Formula & System & Functional & Remark & Thermodynamically stable charge state for all Fermi levels in the gap of amorphous HfO$_{2}$ [e] \\
\hline
regular O atom (as a self-trapping site) near the interface of amorphous HfO2 on amorphous SiO2 & 1.1 Å deep in the a-HfO$_{2}$ layer measured from interface 1, bonded to 2 Hf & TASK & one site in one model; shallow levels aren't counted & 0.00 \\